isolated slab with 8 metal-atom layers built from bulk P21/c HfO2 in the (110) orientation, HCl uptake: 1 per 38 Å² per face | r2SCAN+rVV10 (remark: not checked against measurements) | bond length averaged over cation layer 1 as counted from each of the two surfaces: 2.122 angstrom | bond length averaged over cation layer 2 as counted from each of the two surfaces: 2.129 angstrom | bond length averaged over cation layer 3 as counted from each of the two surfaces: 2.119 angstrom | bond length averaged over cation layer 4 as counted from each of the two surfaces: 2.125 angstrom
isolated slab with 4 metal-atom layers built from bulk P21/c ZrO2 in the (001) orientation, adsorbate-free | r2SCAN+rVV10 (remark: not checked against measurements) | bond length averaged over cation layer 1 as counted from each of the two surfaces: 2.062 angstrom | bond length averaged over cation layer 2 as counted from each of the two surfaces: 2.119 angstrom
isolated slab with 6 metal-atom layers built from bulk P21/c Hf0.5Zr0.5O2 in the (001) orientation, alternating Hf/Zr layers, coverage of 1 H2O per 27 Å² surface cell on each side | r2SCAN+rVV10 (remark: not checked against measurements; sensitive to the arrangement of H) | mean nearest-neighbor cation–anion distance in cation layer 1 from the face with higher E_vac: 2.117 angstrom | mean nearest-neighbor cation–anion distance in cation layer 2 from the face with higher E_vac: 2.132 angstrom | mean nearest-neighbor cation–anion distance in cation layer 3 from the face with higher E_vac: 2.134 angstrom | mean nearest-neighbor cation–anion distance in cation layer 4 from the face with higher E_vac: 2.134 angstrom | mean nearest-neighbor cation–anion distance in cation layer 5 from the face with higher E_vac: 2.132 angstrom | mean nearest-neighbor cation–anion distance in cation layer 6 from the face with higher E_vac: 2.117 angstrom
free-standing θ-Al2O3(010) slab (C2/m) with 7 cation layers, Miller indices referred to a 11.8 × 2.9 × 5.6 Å cell, clean surface | r2SCAN+rVV10 (remark: not checked against measurements; it may have no barrier to the lower form; only metastable) | bond length averaged over cation layer 1 as counted from each of the two surfaces: 1.745 angstrom | bond length averaged over cation layer 2 as counted from each of the two surfaces: 1.797 angstrom | bond length averaged over cation layer 3 as counted from each of the two surfaces: 1.852 angstrom | bond length averaged over cation layer 4 as counted from each of the two surfaces: 1.851 angstrom
I41/amd TiO2 (anatase) as a freestanding (001) slab 6 cation layers thick, 2×2 supercell, 3 NH3 adsorbed on each surface per 57 Å² cell | r2SCAN+rVV10 (remark: not checked against measurements; sensitive to the arrangement of H) | mean nearest-neighbor cation–anion distance in cation layer 1 from the face with higher E_vac: 1.908 angstrom | mean nearest-neighbor cation–anion distance in cation layer 2 from the face with higher E_vac: 1.945 angstrom | mean nearest-neighbor cation–anion distance in cation layer 3 from the face with higher E_vac: 1.945 angstrom | mean nearest-neighbor cation–anion distance in cation layer 4 from the face with higher E_vac: 1.945 angstrom | mean nearest-neighbor cation–anion distance in cation layer 5 from the face with higher E_vac: 1.944 angstrom | mean nearest-neighbor cation–anion distance in cation layer 6 from the face with higher E_vac: 1.918 angstrom